Simulation summary

Q: What does r2SCAN+U+rVV10 give for triclinic V3OF11 (space group P1)?
A: The effective hole mass along a direction 4 degrees from the crystallographic b axis is 3.1 mₑ and the hole mass 4° off the bc-plane normal is 27 mₑ.

Task: estimate the r2SCAN+rVV10 result for monoclinic CdGeI4 (space group C2/m).
Answer: m*_h,b 0.62 mₑ, hole effective mass at 10° from the c* axis 1.1 mₑ and hole effective mass m_h* at 10° from [100] 2.3 mₑ

Task: estimate the r2SCAN+rVV10 result for triclinic C13H13O5PW (space group P-1).
Answer: hole effective mass at 4° from [1−10] 2.8 mₑ, hole effective mass at 16° from [110] 11 mₑ and hole effective mass at 6° from the c* axis 27 mₑ

Task: estimate the r2SCAN+rVV10 result for Cs2KBi2Br9 (space group P-3m1).
Answer: ab-plane hole mass 2.0 mₑ and m*_h,∥c 0.74 mₑ

Task: estimate the r2SCAN+U+rVV10 result for orthorhombic TiIBr (space group Pmn21).
Answer: m*_h,b 4.3 mₑ and a-axis hole mass m_h,a 4.5 mₑ

Task: estimate the r2SCAN+rVV10 result for C18H11F (space group P21).
Answer: a-axis hole mass m_h,a 4.3 mₑ and m*_h,b 5.3 mₑ

Task: estimate the r2SCAN result for CDO-type zeolite SiO2 (space group Cmcm).
Answer: m*_h,∥c 1.3 mₑ, a-axis hole mass m_h,a 3.0 mₑ and m*_h,b 20 mₑ

Q: What does r2SCAN+rVV10 give for triclinic C9H12N4O3 (space group P-1)?
A: The hole mass 4° off the bc-plane normal is 8.7 mₑ.

Q: What does r2SCAN give for HoZn3P3 (space group P63/mmc)?
A: The ab-plane hole mass is 0.36 mₑ and the m*_h,∥c is 0.76 mₑ.

Task: estimate the r2SCAN+rVV10 result for triclinic C14H7N4O12Rb (space group P-1).
Answer: a-axis hole mass m_h,a 12 mₑ

Q: What does r2SCAN give for monoclinic BaTiGe2O7 (space group C2)?
A: The hole effective mass at 13° from [101] is 1.4 mₑ, the m*_h,b is 2.3 mₑ and the hole effective mass at 10° from [10−1] is 12 mₑ.

Q: What does r2SCAN+rVV10 give for triclinic C22H24CuN4O4 (space group P-1)?
A: The hole effective mass m_h* at 2° from [100] is 17 mₑ.

Task: estimate the r2SCAN result for BaMg2V2O8 (space group I41/acd).
Answer: ab-plane hole mass 12 mₑ and m*_h,∥c 6.8 mₑ

Task: estimate the r2SCAN+rVV10 result for monoclinic Sr2CdSnCl8 (space group P2/m).
Answer: hole effective mass at 2° from [101] 0.99 mₑ, m*_h,b 1.2 mₑ and hole effective mass at 4° from [10−1] 6.0 mₑ

Task: estimate the r2SCAN+rVV10 result for KNa2CeCl8 (space group P2/m).
Answer: a-axis hole mass m_h,a 0.13 mₑ

Task: estimate the r2SCAN+U result for monoclinic Sr2CoO4 (space group P21/c).
Answer: hole eff. mass (3° from c) 15 mₑ, m*_h,b 25 mₑ and hole mass 3° off the bc-plane normal 32 mₑ

Q: What does r2SCAN+rVV10 give for rhombohedral UHBr2 (space group R3m)?
A: The ab-plane hole mass is 8.8 mₑ.

Task: estimate the r2SCAN+rVV10 result for Ge2SiAs3 (space group C2/m).
Answer: a-axis hole mass m_h,a 0.21 mₑ, m*_h,b 0.68 mₑ and hole effective mass perpendicular to the ab plane 7.2 mₑ

Task: estimate the r2SCAN result for LaCuF5 (space group C2/c).
Answer: m*_h,∥c 7.4 mₑ and m*_h,b 11 mₑ

Q: What does r2SCAN+rVV10 give for monoclinic CsBaP3 (space group C2/m)?
A: The hole eff. mass (18° from c) is 1.5 mₑ, the hole mass 18° off the bc-plane normal is 7.4 mₑ and the m*_h,b is 14 mₑ.

Task: estimate the r2SCAN result for Li2BiS3 (space group P-1).
Answer: hole effective mass at 6° from [1−1−1] 0.36 mₑ, hole effective mass at 10° from [1−11] 0.64 mₑ and hole effective mass at 16° from [11−1] 4.6 mₑ

Q: What does r2SCAN give for orthorhombic LaY2PuO8 (space group Cmmm)?
A: The a-axis hole mass m_h,a is 0.36 mₑ and the m*_h,∥c is 7.6 mₑ.

Task: estimate the r2SCAN result for orthorhombic Nd2CuScS5 (space group Cmc21).
Answer: a-axis hole mass m_h,a 0.36 mₑ, m*_h,∥c 1.2 mₑ and m*_h,b 4.3 mₑ

Task: estimate the r2SCAN+rVV10 result for orthorhombic K2InCl3 (space group Pmmn).
Answer: m*_h,∥c 0.37 mₑ, a-axis hole mass m_h,a 6.5 mₑ and m*_h,b 15 mₑ